{"formula": "CsRb2Ag3Sb2", "sg": "R-3m", "case": "no spin", "xc": "r²SCAN", "formation energy per atom [eV/atom]": -0.44}
{"formula": "CaMnCo4", "sg": "Cmmm", "xc": "r²SCAN", "calculated band gap [eV]": 0.00}
{"formula": "SiP2O7", "sg": "P63/m", "expt.": "SiP2O7 (AIII, monoclinic, P21/c): density = 3.046 g/cm³ (single crystal, X-ray density, X-ray diffraction)", "xc": "r²SCAN", "crystal density [g/cm^3]": 2.90, "E_compound − E_competing phases [meV/atom]": 6, "atomization energy per atom [eV/atom]": 5.61}
{"formula": "Cs2AgMgF6", "sg": "P4/mmm", "case": "u: 5.5, double counting: following, kelvin: 600", "xc": "PBEsol+DMFT at 600 K with U = 5.5 eV", "magnetic-ion character at the poorer band edge in DMFT, set to 0 if gapless or if a wide band determines the gap [%]": 79}